Simulation summary

Q: What does LAK on r2SCAN geometries give for GaN:Y (P63mc, [Y] = 1.2×10²¹ cm⁻³, 2.78% of Ga sites) (neutral dopants in a periodic supercell, undoped r2SCAN lattice parameters, without SOC) (remark: not checked against measurements)?
A: The band velocity relative to the undoped band's (corrected for the array's band folding, conduction band, at the level that one electron per dopant would reach) is 0.99, the spectral weight kept by the unfolded band (conduction band, at the level that one electron per dopant would reach) is 96 %, the share of the band on Y (conduction band, at the level that one electron per dopant would reach) is 1.2 % and the share of the band on the replaced atom before doping (conduction band, at the level that one electron per dopant would reach) is 1.0 %.

Q: What does r2SCAN on r2SCAN+rVV10 geometries give for chlorine-doped 2H-WSe₂ (P63/mmc) at a doping level of 3.2×10²⁰ atoms/cm³ (1% Se-site substitution) (bulk layered host at its undoped r2SCAN+rVV10 lattice constants, regularly spaced neutral dopants, without spin-orbit effects) (remark: not checked against measurements)?
A: The band velocity relative to the undoped band's (corrected for the array's band folding, at the Fermi surface) is 0.84, the spectral weight kept by the unfolded band (at the Fermi surface) is 76 %, the share of the band on Cl (at the Fermi surface) is 2.4 % and the share of the band on the replaced atom before doping (at the Fermi surface) is 0.3 %.

Task: estimate the TASK on r2SCAN geometries result for rutile GeO2 (P42/mnm) with Ti on 4.17% of the Ge sites (1.5×10²¹ cm⁻³) (periodic array of neutral dopants, at the undoped r2SCAN lattice, no spin-orbit coupling) (remark: not checked against measurements).
Answer: band velocity relative to the undoped band's (corrected for the array's band folding, conduction band, at the level that one electron per dopant would reach) 0.94, spectral weight kept by the unfolded band (conduction band, at the level that one electron per dopant would reach) 94 %, share of the band on Ti (conduction band, at the level that one electron per dopant would reach) 1.1 % and share of the band on the replaced atom before doping (conduction band, at the level that one electron per dopant would reach) 2.4 %

Task: estimate the DFT-r2SCAN result for GaN (P63mc) with P on 2.78% of the N sites (1.2×10²¹ cm⁻³) (periodic array of neutral dopants, at the undoped r2SCAN lattice, no spin-orbit coupling) (remark: not checked against measurements).
Answer: band velocity relative to the undoped band's (corrected for the array's band folding, conduction band, at the level that one electron per dopant would reach) 0.99, spectral weight kept by the unfolded band (conduction band, at the level that one electron per dopant would reach) 95 %, share of the band on P (conduction band, at the level that one electron per dopant would reach) 0.8 % and share of the band on the replaced atom before doping (conduction band, at the level that one electron per dopant would reach) 1.8 %

Task: estimate the TASK on r2SCAN geometries result for AlP (F-43m) with Sn on 6.25% of the Al sites (1.5×10²¹ cm⁻³) (periodic array of neutral dopants, at the undoped r2SCAN lattice, no spin-orbit coupling) (remark: not checked against measurements; the mass is rough, as the band is strongly mixed).
Answer: band velocity relative to the undoped band's (corrected for the array's band folding, at the Fermi surface) 0.82

Q: What does TASK on r2SCAN geometries give for InGaZnO4 (R3m) with Sr on 11.1% of the Zn sites (1.4×10²¹ cm⁻³) (crystal with Ga and Zn in separate layers, periodic array of neutral dopants, at the undoped r2SCAN lattice, no spin-orbit coupling) (remark: not checked against measurements)?
A: The band velocity relative to the undoped band's (corrected for the array's band folding, conduction band, at the level that one electron per dopant would reach) is 1, the spectral weight kept by the unfolded band (conduction band, at the level that one electron per dopant would reach) is 95 %, the share of the band on Sr (conduction band, at the level that one electron per dopant would reach) is 0.3 % and the share of the band on the replaced atom before doping (conduction band, at the level that one electron per dopant would reach) is 0.8 %.

Task: estimate the LAK on r2SCAN geometries result for 4H-SiC (P63mc) with Cd on 1.56% of the C sites (7.6×10²⁰ cm⁻³) (periodic array of neutral dopants, site beside 4 Si (hexagonal), at the undoped r2SCAN lattice, site symmetry 3m, no spin-orbit coupling) (remark: not checked against measurements).
Answer: band velocity relative to the undoped band's (corrected for the array's band folding, valence band, at the level that one hole per dopant would reach) 0.91, spectral weight kept by the unfolded band (valence band, at the level that one hole per dopant would reach) 85 %, share of the band on Cd (valence band, at the level that one hole per dopant would reach) 0.3 % and share of the band on the replaced atom before doping (valence band, at the level that one hole per dopant would reach) 1.2 %

Task: estimate the DFT-r2SCAN result for phosphorus-doped P6₃mc ZnO with 1.39% substitution on the zinc sublattice (5.9×10²⁰ dopant atoms/cm³) (periodic dopant array, charge state q = 0, cell fixed to the undoped r2SCAN lattice, local symmetry 3m, no SOC) (remark: not checked against measurements).
Answer: band velocity relative to the undoped band's (corrected for the array's band folding, at the Fermi surface) 0.99, spectral weight kept by the unfolded band (at the Fermi surface) 94 %, share of the band on P (at the Fermi surface) 0.4 % and share of the band on the replaced atom before doping (at the Fermi surface) 0.6 %